## orthorhombic K3CuO2 (space group Ibam, #72)
r2SCAN+rVV10 results
calculated density: 3.06 g/cm³
decomposition energy ΔE_d (compound minus competing phases): 86 meV per atom
crystal binding energy relative to isolated atoms: 3.23 eV atom⁻¹

## Mo2NF5 (space group P4/mmm)
r2SCAN results
largest atomic magnetic moment: 0.98 Bohr magnetons
μ_0M: 0.00 T
energy advantage of parallel spin alignment over the best alternative arrangement: -89.6 meV per magnetic atom